According to PBEsol on r²SCAN geometries, interstitial Cu in amorphous GeO$_{2}$ (q = +1, midgap Fermi level, mean over the most stable site in each supercell) (remark: not checked against measurements; a learned potential made the glass) has a solution energy (against bulk Cu) of 0.45 eV and a solution energy (against a free Cu atom) of -3.62 eV.
At the r²SCAN+rVV10 level, the reaction SiCl2(g) + Cl* → SiCl3* (insertion in a surface bond) at a surface Sn atom next to Ge on (2×1) phase of Cl-covered Ge(001) (lateral cell area of 2.56 nm²) (remark: not checked against measurements) shows a reaction energy (from the separated reactants to the product) of -2.20 eV.